Within RPBE, interstitial C at the asymmetric 48.9° grain boundary (1 -4 0)/(-10 -2 7) (Σ51) in bcc Mo (site ranked 2 of 123 from the most stable by a learned potential, 0.81 solute atoms per nm²) (remark: not checked against measurements) is found to have an energy change on moving the solute from its most stable site in bulk Mo to this site (negative if bound) of -2.01 eV.